First-principles data

| crystal | case | theory | remark | Bader charge of Cu (ground state) [e] | Bader charge of Cu (with the core hole, counting its charge) [e] |
|---|---|---|---|---|---|
| bare Cu(111) slab | surface Cu atom (bonded to H and 9 Cu, and to Ge of the adsorbate; 0.1 Å above the adsorbate-free surface's top heavy atom; one of 2 alike) beside intact adsorbed Ge2H6, adsorbed at a surface density of 1.14 × 10¹⁴ per cm² | r²SCAN on r²SCAN+rVV10 geometries | partly dissociated, with a bond stretched by over 18%; at best metastable, as a reacted form is lower | 0.03 | 0.54 |